Simulation summary

Task: estimate the SevenNet-0 (machine-learned potential) result for TaNb3C2N2 (P3m1).
Answer: volume 11.5 Å³/atom